Calculated properties

crystal; symmetry; case; functional; remark; result
SrSi2-type BaSi2; -; Mn substituting for Si (MnSi), 1-in-16 replacement; r2SCAN meta-GGA; doubtful: the moment doesn't fit the electron count, so bands are partly filled on this k-mesh; "total spin moment ms of the cell 4.111 Bohr magnetons; largest on-site spin moment 3.918 Bohr magnetons"
Cr9Li2Si16; #5; dopant pair: middle; DFT-LDA; doubtful: the moment doesn't fit the electron count, so bands are partly filled on this k-mesh; "total spin moment ms of the cell 1.772 Bohr magnetons; largest on-site spin moment 0.225 Bohr magnetons"
Sc5Al3N8; #10; Hg substituting for Al (HgAl) (site 1 of 2), 1-in-6 replacement; DFT (PBEsol); doubtful: the moment doesn't fit the electron count, so bands are partly filled on this k-mesh; "total spin moment ms of the cell 0.649 Bohr magnetons; largest on-site spin moment 0.097 Bohr magnetons"
gahnite (ZnAl2O4); -; Se substituting for Al (SeAl), 1-in-16 replacement; WC; -; "total spin moment ms of the cell 1 Bohr magnetons; largest on-site spin moment 0.282 Bohr magnetons"
Be2STe; I-42d; As substituting for S, 1 in 8; DFT (PBEsol); doubtful; "total spin moment ms of the cell 0.256 Bohr magnetons; largest on-site spin moment 0.061 Bohr magnetons"
In2AlAs3; #4; Fe substituting for Al (FeAl), 1-in-4 replacement; r2SCAN meta-GGA; -; "total spin moment ms of the cell 5 Bohr magnetons; largest on-site spin moment 3.636 Bohr magnetons"
B-Ta2O5; -; Mo substituting for Ta (MoTa), 25% Mo doping; mBJ; -; "total spin moment ms of the cell 1 Bohr magnetons; largest on-site spin moment 0.839 Bohr magnetons"
AgCu2BiF8; #97; neutral Ag antisite on the Cu site (AgCu), supercell size: 24 atoms; DFT (PBEsol); -; "total spin moment ms of the cell 2 Bohr magnetons; largest on-site spin moment 0.682 Bohr magnetons"
chalcopyrite CuAlTe2; -; Mn substituting for Al (MnAl), 1-in-10 replacement; r2SCAN+rVV10; doubtful: the moment doesn't fit the electron count, so bands are partly filled on this k-mesh; "total spin moment ms of the cell 4.247 Bohr magnetons; largest on-site spin moment 4.357 Bohr magnetons"
CdZn2S3; #8; In substituting for Cd (InCd) (site 2 of 2), 1-in-6 replacement; r2SCAN+D3(BJ)-ATM; doubtful: the moment doesn't fit the electron count, so bands are partly filled on this k-mesh; "total spin moment ms of the cell 0.750 Bohr magnetons; largest on-site spin moment 0.178 Bohr magnetons"
MgHfZr6; #123; Mn substituting for Zr (MnZr) (next to 4 Hf and 8 Zr), 1-in-24 replacement; HSE06 hybrid DFT; doubtful; total spin moment ms of the cell 3.731 Bohr magnetons
wurtzite CdS; #186; Mo substituting for Cd (MoCd), 1-in-18 replacement; BEEF-vdW; doubtful; "total spin moment ms of the cell 0.252 Bohr magnetons; largest on-site spin moment 0.200 Bohr magnetons"
Hf2TiSiC4; #156; In substituting for Ti (InTi), 1-in-4 replacement; r2SCAN meta-GGA; -; "total spin moment ms of the cell 0.962 Bohr magnetons; largest on-site spin moment 0.132 Bohr magnetons"
K6Fe2O5; #8; neutral O vacancy (VO) (site 3 of 3), supercell size: 26 atoms; LDA+U; -; "total spin moment ms of the cell 0.005 Bohr magnetons; largest on-site spin moment 3.659 Bohr magnetons"
Ca2MgO3; #164; Cu substituting for Mg (CuMg), 1-in-4 replacement; WC; -; "total spin moment ms of the cell 1 Bohr magnetons; largest on-site spin moment 0.567 Bohr magnetons"
Ba3MgFe2O9; #164; neutral Fe vacancy (VFe), supercell size: 30 atoms; r2SCAN meta-GGA; -; "total spin moment ms of the cell 2 Bohr magnetons; largest on-site spin moment 2.360 Bohr magnetons"
Na2LiScCl6; #146; neutral Cl vacancy (VCl) (site 2 of 2), supercell size: 40 atoms; r2SCAN+D3(BJ)-ATM; -; "total spin moment ms of the cell 1 Bohr magnetons; largest on-site spin moment 0.423 Bohr magnetons"
Al8As7Sb; #8; neutral Al antisite on the As site (AlAs) (site 4 of 7), supercell size: 32 atoms; AM05; doubtful: the moment doesn't fit the electron count, so bands are partly filled on this k-mesh; "total spin moment ms of the cell 1 Bohr magnetons; largest on-site spin moment 0.263 Bohr magnetons"
Cs2SnCl4Br2; #139; O substituting for Cl (OCl), 1-in-16 replacement; DFT (PBEsol); -; "total spin moment ms of the cell 1 Bohr magnetons; largest on-site spin moment 0.582 Bohr magnetons"
ZrSe2Br2; #2; neutral Br self-interstitial (Br_{i}), supercell size: 30 atoms; rVV10; -; "total spin moment ms of the cell 0.998 Bohr magnetons; largest on-site spin moment 0.232 Bohr magnetons"
Cs3RbK2Sb2; #156; Ca substituting for K (CaK) (site 1 of 2), 1-in-8 replacement; DFT (PBEsol); doubtful: the moment doesn't fit the electron count, so bands are partly filled on this k-mesh; "total spin moment ms of the cell 0.750 Bohr magnetons; largest on-site spin moment 0.097 Bohr magnetons"
CsScCdBr6; P312; neutral Br vacancy, 27-atom cell; MS2; -; "total spin moment ms of the cell 1 Bohr magnetons; largest on-site spin moment 0.524 Bohr magnetons"
Sc2CrH6; #225; neutral H vacancy (VH), supercell size: 36 atoms; TASK; -; "total spin moment ms of the cell 1 Bohr magnetons; largest on-site spin moment 0.264 Bohr magnetons"
MgC2; #136; Co substituting for Mg (CoMg), 1-in-16 replacement; r2SCAN meta-GGA; -; "total spin moment ms of the cell 1 Bohr magnetons; largest on-site spin moment 1.036 Bohr magnetons"
VTaO4; #12; neutral Ta vacancy (Vac_{Ta}), supercell size: 36 atoms; r2SCAN+rVV10; -; "total spin moment ms of the cell 7 Bohr magnetons; largest on-site spin moment 1.393 Bohr magnetons"
MgHg2Te3; #156; neutral Mg vacancy (VMg) (site 1 of 2), supercell size: 48 atoms; r2SCAN meta-GGA; doubtful; "total spin moment ms of the cell 0.443 Bohr magnetons; largest on-site spin moment 0.059 Bohr magnetons"
Mo2S3Se; #187; neutral Mo self-interstitial (Mo_{i}), supercell size: 36 atoms; OFR2; -; "total spin moment ms of the cell 3.999 Bohr magnetons; largest on-site spin moment 2.551 Bohr magnetons"
In3AlAs2Sb2; #25; neutral In antisite on the Sb site (InSb) (next to 4 In), supercell size: 32 atoms; DFT (PBEsol); doubtful; "total spin moment ms of the cell 0.435 Bohr magnetons; largest on-site spin moment 0.043 Bohr magnetons"
Na2LiIrCl6; #146; Hg substituting for Na (HgNa) (site 1 of 2), 1-in-8 replacement; PBEsol+SOC; -; "total spin moment ms of the cell 0.963 Bohr magnetons; largest on-site spin moment 0.293 Bohr magnetons; maximum on-site orbital magnetic moment (absolute value) 0.010 Bohr magnetons"
monoclinic MgWO4; -; Co substituting for Mg (CoMg), 1-in-8 replacement; r2SCAN meta-GGA; -; "total spin moment ms of the cell 3 Bohr magnetons; largest on-site spin moment 2.623 Bohr magnetons"
ilmenite-type ZnTiO3; -; vanadium substituting for Zn, 1-in-14 replacement; DFT (PBEsol); -; "total spin moment ms of the cell 3 Bohr magnetons; largest on-site spin moment 1.822 Bohr magnetons"
SrRhCoO6; #149; neutral O vacancy (VO), supercell size: 27 atoms; HSE12s; -; "total spin moment ms of the cell 6 Bohr magnetons; largest on-site spin moment 1.236 Bohr magnetons"